DFT results

With r²SCAN+rVV10, we obtain for amorphous Si79B21 oxynitride with 29% N (remark: a learned potential made the glass) a density of 2.376 g/cm³, a Young's modulus of 96.4 GPa, a mean coordination of the cations of 3.76, a mean bond length of 1.621 Å and a formation energy of -2.25 eV/atom. With r²SCAN+rVV10, we obtain for amorphous In48Sn26Ga13Zn13 oxide (remark: a learned potential made the glass) a density of 6.499 g/cm³, a Young's modulus of 115 GPa, a mean coordination of the cations of 5.46, a mean bond length of 2.092 Å and a formation energy of -1.77 eV/atom. Calculations on Sb24As12Ge11.5Se52.5 glass with a learned potential yield a density of 4.815 g/cm³, a number density of 32.94 atoms/nm³ and a mean coordination of 2.701. Calculations on amorphous Al77Zr23 oxide with r²SCAN+rVV10 (remark: a learned potential made the glass) yield a density of 3.865 g/cm³, a Young's modulus of 151 GPa, a mean coordination of the cations of 5.07, a mean bond length of 1.904 Å and a formation energy of -3.33 eV/atom. Calculations on 72.7HfO2–21.2Ta2O5–6.1SiO2 glass (mol%) with r²SCAN+rVV10 (remark: a learned potential made the glass) yield a density of 8.520 g/cm³, a Young's modulus of 127 GPa, a mean coordination of the cations of 6.17, a mean bond length of 2.054 Å and a formation energy of -3.41 eV/atom. With r²SCAN+rVV10, we obtain for 70.9SnO2–14.3Al2O3–9.1ZrO2–5.7ZnO glass (mol%) (remark: a learned potential made the glass) a density of 5.758 g/cm³, a Young's modulus of 125 GPa, a mean coordination of the cations of 5.59, a mean bond length of 2.020 Å and a formation energy of -2.20 eV/atom. With r²SCAN+rVV10, we obtain for Zr0.39La0.24Al0.22Hf0.15O1.057N0.475 glass (remark: a learned potential made the glass) a density of 5.888 g/cm³, a Young's modulus of 111 GPa, a mean coordination of the cations of 5.60, a mean bond length of 2.189 Å and a formation energy of -2.92 eV/atom. With r²SCAN+rVV10, we obtain for 80SiO2-20MgO glass (mol%) (remark: a learned potential made the glass) a density of 2.401 g/cm³, a Young's modulus of 69.6 GPa, a mean coordination of the cations of 4.06, a mean bond length of 1.702 Å and a formation energy of -2.96 eV/atom. Calculations on 75.8SiO2–18.6Al2O3–5.6P2O5 glass (mol%) with r²SCAN+rVV10 (remark: a learned potential made the glass) yield a density of 2.490 g/cm³, a Young's modulus of 88.0 GPa, a mean coordination of the cations of 4.09, a mean bond length of 1.657 Å and a formation energy of -2.96 eV/atom. Calculations on Ge38Te25Se23S14 glass with r²SCAN+rVV10 (remark: a learned potential made the glass) yield a density of 4.610 g/cm³, a Young's modulus of 24.1 GPa, a mean coordination of 2.75, a mean bond length of 2.478 Å and a formation energy of -0.105 eV/atom. With r²SCAN+rVV10, we obtain for 83HfO2–9.9La2O3–7Al2O3 glass (mol%) (remark: a learned potential made the glass) a density of 8.292 g/cm³, a Young's modulus of 134 GPa, a mean coordination of the cations of 6.34, a mean bond length of 2.171 Å and a formation energy of -3.70 eV/atom. Calculations on 78.8SiO2–21.2Na2O glass (mol%) with r²SCAN+rVV10 (remark: a learned potential made the glass) yield a density of 2.336 g/cm³, a Young's modulus of 51.1 GPa, a mean coordination of the cations of 4.38, a mean bond length of 1.952 Å and a formation energy of -2.80 eV/atom. With r²SCAN+rVV10, we obtain for amorphous Al40Hf30Si30 oxide (remark: a learned potential made the glass) a density of 4.900 g/cm³, a Young's modulus of 114 GPa, a mean coordination of the cations of 4.81, a mean bond length of 1.872 Å and a formation energy of -3.27 eV/atom. Calculations on Si0.93Sr0.07O0.477N0.969 glass with r²SCAN+rVV10 (remark: a learned potential made the glass) yield a density of 3.065 g/cm³, a Young's modulus of 184 GPa, a mean coordination of the cations of 4.27, a mean bond length of 1.842 Å and a formation energy of -1.65 eV/atom. With r²SCAN+rVV10, we obtain for Si0.81Ca0.19O0.301N1.006 glass (remark: a learned potential made the glass) a density of 2.958 g/cm³, a Young's modulus of 175 GPa, a mean coordination of the cations of 4.45, a mean bond length of 1.943 Å and a formation energy of -1.58 eV/atom. With r²SCAN+rVV10, we obtain for 77.2TiO2–8.7Ta2O5–14.1ZrO2 glass (mol%) (remark: a learned potential made the glass) a density of 4.892 g/cm³, a Young's modulus of 116 GPa, a mean coordination of the cations of 5.74, a mean bond length of 1.974 Å and a formation energy of -3.29 eV/atom. With r²SCAN+rVV10, we obtain for 48.6ZnO–35.8SnO2–12.7Ga2O3–2.9In2O3 glass (mol%) (remark: a learned potential made the glass) a density of 6.053 g/cm³, a Young's modulus of 114 GPa, a mean coordination of the cations of 4.95, a mean bond length of 2.011 Å and a formation energy of -1.74 eV/atom. Calculations on 76SnO2–11.7Ga2O3–12.3ZnO glass (mol%) with r²SCAN+rVV10 (remark: a learned potential made the glass) yield a density of 6.375 g/cm³, a Young's modulus of 130 GPa, a mean coordination of the cations of 5.51, a mean bond length of 2.035 Å and a formation energy of -1.77 eV/atom. Calculations on amorphous Al68Si20Hf12 oxide with r²SCAN+rVV10 (remark: a learned potential made the glass) yield a density of 3.904 g/cm³, a Young's modulus of 142 GPa, a mean coordination of the cations of 4.73, a mean bond length of 1.833 Å and a formation energy of -3.22 eV/atom. With r²SCAN+rVV10, we obtain for Ge33Te49S18 glass (remark: a learned potential made the glass) a density of 4.776 g/cm³, a Young's modulus of 21.0 GPa, a mean coordination of 2.70, a mean bond length of 2.549 Å and a formation energy of -0.0266 eV/atom. Calculations on Si0.61Ba0.39O0.873N0.491 glass with r²SCAN+rVV10 (remark: a learned potential made the glass) yield a density of 4.071 g/cm³, a Young's modulus of 67.8 GPa, a mean coordination of the cations of 5.25, a mean bond length of 2.302 Å and a formation energy of -2.43 eV/atom. With r²SCAN+rVV10, we obtain for amorphous Ga89In11 oxide (remark: a learned potential made the glass) a density of 5.520 g/cm³, a Young's modulus of 123 GPa, a mean coordination of the cations of 4.75, a mean bond length of 1.930 Å and a formation energy of -1.98 eV/atom. Calculations on amorphous As22Ge11Se42Te25 with r²SCAN+rVV10 (remark: a learned potential made the glass) yield a density of 4.739 g/cm³, a Young's modulus of 16.0 GPa, a mean coordination of 2.45, a mean bond length of 2.496 Å and a formation energy of -0.0383 eV/atom. With r²SCAN+rVV10, we obtain for 73.1HfO2–14.3Al2O3–12.6TiO2 glass (mol%) (remark: a learned potential made the glass) a density of 7.697 g/cm³, a Young's modulus of 149 GPa, a mean coordination of the cations of 5.95, a mean bond length of 2.036 Å and a formation energy of -3.56 eV/atom. Calculations on amorphous Hf55Sr36Y9 oxide with r²SCAN+rVV10 (remark: a learned potential made the glass) yield a density of 7.033 g/cm³, a Young's modulus of 90.5 GPa, a mean coordination of the cations of 6.16, a mean bond length of 2.286 Å and a formation energy of -3.61 eV/atom. With a learned potential, we obtain for As27Sb10Ge6Te46.7Se10.3 glass a density of 5.302 g/cm³, a number density of 30.55 atoms/nm³ and a mean coordination of 2.667. Calculations on 29.4Al2O3–29.4B2O3–41.3SiO2 glass (mol%) with r²SCAN+rVV10 (remark: a learned potential made the glass) yield a density of 2.352 g/cm³, a Young's modulus of 59.1 GPa, a mean coordination of the cations of 3.72, a mean bond length of 1.612 Å and a formation energy of -2.85 eV/atom. Calculations on 35SiO2–27.1ZrO2–13Al2O3–24.9TiO2 glass (mol%) with r²SCAN+rVV10 (remark: a learned potential made the glass) yield a density of 3.510 g/cm³, a Young's modulus of 92.9 GPa, a mean coordination of the cations of 4.85, a mean bond length of 1.873 Å and a formation energy of -3.23 eV/atom. Calculations on Si0.91Zr0.09O1.797N0.135 glass with r²SCAN+rVV10 (remark: a learned potential made the glass) yield a density of 2.501 g/cm³, a Young's modulus of 76.1 GPa, a mean coordination of the cations of 4.10, a mean bond length of 1.677 Å and a formation energy of -2.85 eV/atom. With r²SCAN+rVV10, we obtain for 72.9SiO2–10.5Li2O–16.6ZrO2 glass (mol%) (remark: a learned potential made the glass) a density of 2.787 g/cm³, a Young's modulus of 79.6 GPa, a mean coordination of the cations of 4.19, a mean bond length of 1.776 Å and a formation energy of -3.01 eV/atom. Calculations on Si0.51Al0.31Y0.18O0.933N0.548 glass with a learned potential yield a density of 3.345 g/cm³, a number density of 81.54 atoms/nm³ and a mean coordination of the cations of 4.557. With r2SCAN, we obtain for Fe71B19P10 glass (remark: a learned potential made the glass) a density of 7.026 g/cm³, a mean coordination of 11.8, a mean bond length of 2.460 Å and a formation energy of -0.0672 eV/atom.